Ta₂Ni₄Al₅Ge (tantalum nickel aluminum germanide) (I4/mmm) by hybrid DFT (HSE06) -> density of electronic states g(E) within roughly 0.4 eV on either side of the Fermi level 0.233 states/eV per atom, mixing energy relative to TaNi₂Al₃ and TaNi₂Ge₃ in the P4/mmm structure -13.30 meV per atom
ZrTiF6 (Fm-3m) by PBEsol+SOC (remark: not the ground state) -> density of electronic states g(E) within roughly 0.4 eV on either side of the Fermi level 0.442 states/eV per atom, maximum local spin moment 1.421 μ_B, maximum absolute site-resolved orbital moment m_orb 0.057 μ_B
Mo₂Ge (molybdenum germanide) (I4/mcm) by r2SCAN-L -> density of electronic states g(E) within roughly 0.4 eV on either side of the Fermi level 0.843 states/eV per atom
Cu₄SnPbTe₆ (copper tin lead telluride) (Cm) by hybrid DFT (HSE06) -> density of electronic states g(E) within roughly 0.4 eV on either side of the Fermi level 0.138 states/eV per atom, polycrystalline shear modulus in the Voigt-Reuss-Hill approximation 21.12 GPa, modulus of elasticity (Hill average) 54.98 GPa, highest zone-center phonon frequency of the computed cell 191.5 1/cm, mixing energy relative to Cu₂SnTe₃ and Cu₂PbTe₃ in the Imm2 structure -0.402 meV per atom, VRH Poisson's ratio 0.302